{"compound": "undercoordinated Si atom with three O neighbours near the interface in model 2 of SiO2 on Si(001)", "system": "2.6 Å into the amorphous SiO2 from interface 1, total charge 0, reaction: Si-F + H2O → Si-OH + HF", "method": "DFT (r2SCAN)", "remark": "one path at one site in one model; not checked against measurements", "energy of the initial state relative to the neutral passivated site alone and H2O in the gas [eV]": -0.29, "energy of the transition state relative to the neutral passivated site alone and H2O in the gas [eV]": 1.25, "energy of the final state relative to the neutral passivated site alone and H2O in the gas [eV]": 0.44}
{"compound": "α-cristobalite SiO2(101) with a single-silanol surface concentration of 4.9 × 10¹⁴ cm⁻²", "system": "reaction Si-O-H* + InMe3 → Si-O-InMe2* + CH4 (next cycle's ligand exchange; following O-H* + SiCl4 → O-SiCl3* + HCl and then O-SiCl3* + H2O → O-SiCl2(OH)* + HCl and then O-SiCl2(OH)* + H2O → O-SiCl(OH)2* + HCl and then O-SiCl(OH)2* + H2O → O-Si(OH)3* + HCl; the grafted Si is bonded to one O of the surface), A_cell = 1.63 nm²", "method": "r²SCAN+rVV10", "H-C distance at the transition state (a bond that the reaction forms) [Å]": 1.49, "In-O distance at the transition state (a bond that the reaction forms) [Å]": 2.30, "O-H distance at the transition state (a bond that the reaction breaks) [Å]": 1.16, "In-C distance at the transition state (a bond that the reaction breaks) [Å]": 2.39, "lower bound on the transition state's imaginary frequency [cm-1]": 1042}